Simulation summary

crystal & space group & system & theory & surface formation energy [J/m²] \\
\hline
Sc4TlAl & P-6m2 & (11-24) surface & r²SCAN & 1.3 \\